DFT results

single S adatom on the Mo(100) surface | RPBE (remark: not checked against measurements) | adsorption energy from the free atom (negative if bound): -6.233 eV
single Ti adatom on the Mg(0001) surface | r2SCAN+rVV10 (remark: this method missed its lab check on metal adatoms) | adsorption energy from the free atom (negative if bound): -2.122 eV